Compound; Symmetry; Case; Functional; Remark; Result
otherwise H-covered 3C-SiC(001)-2×1; -; band of the C-H stretch of CH bonded to C and Si (2 modes per cell) at the reacting site after the step C2H2(g) → C2H2* (at the two atoms of one dimer (bare Si and bare Si)), simulation cell of 1.5 nm²; rev-vdW-DF2; "not checked against measurements; the product may have lower forms"; IR band intensity per simulation cell (electric field along the surface normal) 19 km/mol
W(CH3) adsorbed on Si-terminated tetragonal WSi2(112); -; -; rev-vdW-DF2; this method missed its lab check; reaction energy of formation from solid tungsten, gaseous CH₄ and gaseous H₂ 0.99 eV
Sr-doped polar orthorhombic ZrO₂ (Pca2₁) with Sr on 3.12% of cation sites and charge-compensating vacancies on 1.56% of O sites; -; (111) film with ε_xx = ε_yy = +3% in the film plane, one Zr₃₁SrO₆₃ SQS supercell, homogeneous reversal, former spacer layers carrying the polarization afterwards and former polar layers acting as spacers; r²SCAN; not checked against measurements; "switching barrier E_b 14.6 meV per formula unit; ΔE(reversed − initial), same dopant site occupancy 8.1 meV per formula unit; ½ΔP on switching, c-axis component 35.9 μC cm⁻²"
gaseous ReS3; -; name: rhenium trisulfide; binary-encounter-Bethe (BEB) theory on Hartree-Fock orbitals with an ωB97M-V threshold; "not checked against measurements; its ionization threshold is unsure; Hartree-Fock's electronic state may differ from DFT's"; "electron-impact ionisation rate coefficient for Maxwellian electrons at kT = 2 eV 4.7e-16 m³/s; electron-impact ionisation rate coefficient for Maxwellian electrons at kT = 3 eV 3.7e-15 m³/s; electron-impact ionisation rate coefficient for Maxwellian electrons at kT = 5 eV 2.3e-14 m³/s; electron-impact ionisation rate coefficient for Maxwellian electrons at kT = 10 eV 1.1e-13 m³/s"
Ru(101̄1) with adsorbed CH₃CH₂CH₂CH₃; -; -; optB88-vdW//rev-vdW-DF2; the same calculation in rev-vdW-DF2 missed its lab check on binding energies; "harmonic free energy of adsorption at 10 Pa and 200 °C 0.47 eV; harmonic free energy of adsorption at 10 Pa and 300 °C 0.70 eV; harmonic free energy of adsorption at 10 Pa and 400 °C 0.93 eV"
corundum (Al₂O₃); -; Cu replacing Al, charge +1, spin 1/2, about C1 symmetry, nucleus: O with 1 Cu at 1.89 Å and 3 Al at 1.90 to 2.03 Å, 1.89 Å from the atom with the most spin; DD-PBE0 on HSE06 geometries; -; "Fermi contact hyperfine coupling a_iso of ¹⁷O -6.32 MHz; anisotropic ¹⁷O hyperfine coupling constant b (A∥ = a + 2b) 10.4 MHz; eQV_zz/h at the ¹⁷O nucleus -8.61 MHz; spin-up minus spin-down electron count in the atom's Voronoi cell -0.068 electrons"
stack of α-In2Se3-type In2S3 (fourfold side up), α-In2Se3-type In2S3 (fourfold side up) and α-In2Se3-type In2S3 (fourfold side down) (bottom to top) in AcBbA BaCcB CaAbC stacking; -; anion positions in capital letters, lowest atomic plane first; r2SCAN+rVV10; "not checked against measurements; rough, as the gap is nearly or fully closed"; "average electrostatic potential at the atoms of layer 2 relative to those of layer 1 (layers numbered from the bottom) 1429.4 mV; transferred electron density Δn from layer 1 (lower) to layer 2 (upper) 5.32 ×10¹² cm⁻²; average electrostatic potential at the atoms of layer 3 relative to those of layer 2 (layers numbered from the bottom) -81.9 mV; transferred electron density Δn from layer 2 (lower) to layer 3 (upper) 2.00 ×10¹² cm⁻²"
ZrHF + H channel of gas-phase ZrH₂F dissociation; -; -; ωB97M-V//ωB97X-D3(BJ); not checked against measurements; 0 K bond dissociation energy 3.19 eV
HfB2; P6/mmm; Ru migration by the vacancy mechanism, on Hf's site, paired with a vacancy of Hf; r²SCAN; -; "QTAIM charge of Ru in the ground-state configuration 0.27 e; magnetic moment of Ru in the lowest-energy state 0.0 μB; ΔV_rel (ground state) -7.5 Å3; shortest Ru–B interatomic distance in the most stable configuration 2.42 Å; shortest Ru–Hf interatomic distance in the most stable configuration 3.06 Å"
SiBr4 adsorbed on bare Mo(110); -; coverage 0.89 per nm², reacted: split into SiBr (on Mo) and 3 × Br (on Mo), 3 Br-Si bonds opened; vdW-DF2; -; shortest Si(adsorbate)-Mo(surface) bond length 2.50 Å
the gas-phase ligand exchange TiCl4 + Si2H6 → TiHCl3 + SiH3SiH2Cl; -; -; transition-state theory with Eckart tunneling on CCSD(T)//ωB97X-D3(BJ); "not checked against measurements; its basis overbinds saddles with such heavy atoms, so the barrier is probably too low"; "log₁₀ of the second-order rate constant (cm³ molecule⁻¹ s⁻¹) in the infinite-pressure limit at 100 °C -30.6; log₁₀ of the second-order rate constant (cm³ molecule⁻¹ s⁻¹) in the infinite-pressure limit at 200 °C -27.0; log₁₀ of the second-order rate constant (cm³ molecule⁻¹ s⁻¹) in the infinite-pressure limit at 300 °C -24.6; log₁₀ of the second-order rate constant (cm³ molecule⁻¹ s⁻¹) in the infinite-pressure limit at 400 °C -22.9"
β-Si3N4(0001) with 6.0 NH2 and 6.0 NH per nm²; -; "etch step (*N)2(*NH)GeF + HF(g) → (*N)2GeF2···*NH2 (HF adding across the Ge-N back bond (to *NH); Ge in place of the reacting Si atom), 1.50 nm² cell"; rev-vdW-DF2//r2SCAN+rVV10; "r2SCAN+rVV10 missed its lab check on barriers; a higher saddle may lie on the way"; "intrinsic activation barrier (referenced to the adsorbed reactants) 1.00 eV; E_TS (relative to separated reactants) 0.28 eV; activation energy of the reverse reaction 0.38 eV"